DFT results

1. LaNiZn2 (space group No. 65), under uniaxial strain of +1.2% in the [010] direction: MACE-MPA-0 (machine-learned potential) energy relative to the unstrained cell 0.495 meV/atom, uniaxial stress, positive in tension 0.642 GPa
2. silver arsenide (space group No. 185), biaxial ε_∥ = +4.5%, (0001) plane: PET-OMAD-S (machine-learned potential) energy relative to the unstrained cell 26.50 meV/atom, mean in-plane stress, positive in tension 5.003 GPa
3. CdZn3Se4 (space group No. 25), biaxial ε_∥ = +2.4%, (100) plane: SevenNet-0 (machine-learned potential) energy relative to the unstrained cell 7.973 meV/atom, mean in-plane stress, positive in tension 2.100 GPa
4. BaSb2 (space group No. 11), +3% equibiaxial strain in (001), other strain components zero: PET-OMat-S (machine-learned potential) energy relative to the unstrained cell 13.31 meV/atom, mean in-plane stress, positive in tension 1.805 GPa
5. W4Mo3 (space group No. 42), -1.5% equibiaxial strain in (001), other strain components zero: EAM (force field) energy relative to the unstrained cell 15.80 meV/atom, mean in-plane stress, positive in tension -11.06 GPa
6. AuCuSn2 (space group No. 156), biaxial ε_∥ = -2.4%, (0001) plane: GGA-PBEsol (remark: doubtful) energy relative to the unstrained cell 13.86 meV/atom
7. inverse perovskite Ca3SnO, under uniaxial strain of +2.25% in the [001] direction: CHGNet 0.3.0+D3(BJ) (machine-learned potential) energy relative to the unstrained cell 1.644 meV/atom, uniaxial stress, positive in tension 1.335 GPa
8. SrPbTi2O6 (space group No. 123), biaxial ε_∥ = -1%, (001) plane: MACE-MPA-0 (machine-learned potential) energy relative to the unstrained cell 2.593 meV/atom, mean in-plane stress, positive in tension -3.427 GPa
9. BaPbZr2O6 (space group Pmm2), -1% biaxial strain in the (001) plane: MACE-MPA-0 (machine-learned potential) energy relative to the unstrained cell 2.332 meV/atom, mean in-plane stress, positive in tension -2.397 GPa
10. Ga5AlAs6 (space group No. 8), under uniaxial strain of -0.8% in the [001] direction: SevenNet-0 (machine-learned potential) energy relative to the unstrained cell 0.354 meV/atom, uniaxial stress, positive in tension -0.597 GPa
11. A15 V3Ge (space group No. 223), -4.5% equibiaxial strain in (001), other strain components zero: PET-OMAD-S (machine-learned potential) energy relative to the unstrained cell 75.97 meV/atom, mean in-plane stress, positive in tension -23.37 GPa
12. HfPtS4 (space group No. 10), +1.5% equibiaxial strain in (100), other strain components zero: DFT-LDA energy relative to the unstrained cell 4.235 meV/atom, mean in-plane stress, positive in tension 2.435 GPa
13. SrBaRu2O6 (space group No. 123), -1.5% equibiaxial strain in (001), other strain components zero: GGA-PBEsol (remark: doubtful) energy relative to the unstrained cell 8.906 meV/atom
14. molybdenum phosphide (space group No. 194), under uniaxial strain of -3% in the [1-100] direction: GGA-PBEsol energy relative to the unstrained cell 11.59 meV/atom, uniaxial stress, positive in tension -8.800 GPa
15. HfTi3O8 (space group No. 65), under uniaxial strain of +0.75% in the [010] direction: PET-OMat-S (machine-learned potential) energy relative to the unstrained cell 0.727 meV/atom, uniaxial stress, positive in tension 2.776 GPa
16. HfSnO4 (space group No. 65), under uniaxial strain of +2% in the [100] direction: PET-MAD-S 1.6 (machine-learned potential) energy relative to the unstrained cell 5.096 meV/atom, uniaxial stress, positive in tension 6.558 GPa
17. Hf3ZrO8 (space group No. 38), biaxial ε_∥ = +0.75%, (001) plane: GGA-PBE energy relative to the unstrained cell 1.984 meV/atom, mean in-plane stress, positive in tension 4.086 GPa
18. TiSi2O6 (space group No. 21), -3% equibiaxial strain in (001), other strain components zero: rigid-ion Morse (force field) energy relative to the unstrained cell 22.14 meV/atom, mean in-plane stress, positive in tension -7.984 GPa
19. Ba4InNbO8 (space group C2/m), +2% biaxial strain in the (100) plane: r²SCAN energy relative to the unstrained cell 7.123 meV/atom, mean in-plane stress, positive in tension 3.522 GPa
20. Ti2NbMo3 (space group No. 65), +2.4% equibiaxial strain in (001), other strain components zero: MACE-MPA-0 (machine-learned potential) energy relative to the unstrained cell 23.17 meV/atom, mean in-plane stress, positive in tension 8.929 GPa
21. Ti2SiGeN4O2 (space group No. 1), biaxial ε_∥ = +0.5%, (001) plane: MACE-MPA-0 (machine-learned potential) energy relative to the unstrained cell 0.270 meV/atom, mean in-plane stress, positive in tension 0.586 GPa
22. copper gallium sulfide (space group No. 156), biaxial ε_∥ = -2%, (0001) plane: PET-OMat-S (machine-learned potential) energy relative to the unstrained cell 7.002 meV/atom, mean in-plane stress, positive in tension -2.958 GPa
23. CdZn5S6 (space group No. 156), biaxial ε_∥ = +1.5%, (0001) plane: GGA-PBEsol energy relative to the unstrained cell 3.617 meV/atom, mean in-plane stress, positive in tension 2.019 GPa
24. Li2PdIn (space group No. 216), under uniaxial strain of +0.75% in the [111] direction: PET-MAD-S 1.6 (machine-learned potential) energy relative to the unstrained cell 0.188 meV/atom, uniaxial stress, positive in tension 0.560 GPa
25. WReS4 (space group No. 8), +3% equibiaxial strain in (100), other strain components zero: r²SCAN+D3(BJ) energy relative to the unstrained cell 16.68 meV/atom, mean in-plane stress, positive in tension 4.710 GPa
26. TiZr2Ta5Si4 (space group No. 35), under uniaxial strain of -2% in the [010] direction: PET-MAD-S 1.6 (machine-learned potential) energy relative to the unstrained cell 5.747 meV/atom, uniaxial stress, positive in tension -5.421 GPa
27. orthorhombic barium orthosilicate (space group No. 62), biaxial ε_∥ = -1.5%, (010) plane: rigid-ion Morse (force field) energy relative to the unstrained cell 3.388 meV/atom, mean in-plane stress, positive in tension -2.253 GPa
28. KSrHfBiO6 (space group No. 216), biaxial ε_∥ = +1.5%, (001) plane: GGA-PBEsol energy relative to the unstrained cell 6.483 meV/atom, mean in-plane stress, positive in tension 4.961 GPa
29. LiNbS3 (space group No. 148), under uniaxial strain of +1.5% in the [1-100] direction: GGA-PBEsol energy relative to the unstrained cell 0.866 meV/atom, uniaxial stress, positive in tension 1.062 GPa
30. HfNbGe4 (space group No. 22), biaxial ε_∥ = +1.5%, (001) plane: PET-MAD-S 1.6 (machine-learned potential) energy relative to the unstrained cell 4.670 meV/atom, mean in-plane stress, positive in tension 2.867 GPa
31. Ti2Sn2S7Se, freestanding sheet, uniaxially strained by +1.6% along a shortest lattice vector: GGA-PBEsol (remark: doubtful) energy relative to the unstrained cell 1.293 meV/atom
32. Sb8Se3Te (space group No. 156), biaxial ε_∥ = -3.6%, (0001) plane: PET-OMat-S (machine-learned potential) (remark: doubtful: it relaxed to a cell whose proportions differ from the given one's by over 8%) energy relative to the unstrained cell 16.95 meV/atom, mean in-plane stress, positive in tension -2.436 GPa